Q: What does HSE06 ΔSCF on r²SCAN+rVV10 geometries give for a surface Hf atom (bonded to 6 O, and to C of the adsorbate; 1.5 Å below the adsorbate-free surface's top heavy atom) beside intact adsorbed 1,3-dimethylimidazol-2-ylidene on hydroxylated (-111) face of monoclinic-phase HfO2 bearing 2.3 terminal and 2.3 bridging OH groups per square nanometer (adsorbate coverage of 0.76 per nm²) (remark: its lab check passed, but had no case like this; less sure for a transition metal in a compound)?
A: The core-level Hf 4f7/2 binding-energy shift (relative to the substrate's own line) is 0.12 eV.